DFT results

With r2SCAN+rVV10, we obtain for Sr3Au4Bi4 [Immm] an interband contribution to ε2 at 0.5 eV of 22, an interband contribution to ε2 at 0.75 eV of 30, an interband contribution to ε2 at 1 eV of 24, an interband contribution to ε2 at 1.25 eV of 17, an interband contribution to ε2 at 1.5 eV of 16 and an interband contribution to ε2 at 2 eV of 18.
Calculations on CuSn [Pnma] with r²SCAN yield an interband contribution to ε2 at 0.5 eV of 101, an interband contribution to ε2 at 0.75 eV of 60, an interband contribution to ε2 at 1 eV of 48, an interband contribution to ε2 at 1.25 eV of 44, an interband contribution to ε2 at 1.5 eV of 34 and an interband contribution to ε2 at 2 eV of 29.